r2SCAN run on Al2O7W2 in #12, on the lattice of Al2Hf2O7 (remark: doubtful) finished: mean distance from the W site to its 7 nearest neighbours = 2.213 Å